Task: estimate the PBE result for CaHf$_{2}$LiSn$_{2}$ (001) [P-4m2, no. 115] (remark: perhaps lowered by a distortion).
Answer: γ$_{surf}$ 0.7 J/m²

Q: What does r2SCAN give for Ni3GeSi5 [Imm2]?
A: The enthalpy of formation is -0.3 eV/atom.